{"formula": "InGaZnO₄ (amorphous, quench rate = 270 K/ps)", "case": "O atom (bonded to 2 In, 1 Ga and 1 Zn; 3.48 Å from the defect) at an O vacancy (charge 0; the missing O was bonded to 2 Ga and 1 Zn; nearest metals Zn at 1.6 Å, Ga at 1.8 Å, Ga at 1.8 Å, Zn at 3.2 Å and In at 3.4 Å)", "xc": "LAK on r2SCAN geometries", "remark": "such values missed their lab check; a learned potential made the glass", "¹⁷O quadrupolar coupling constant C_Q [MHz]": -2.28}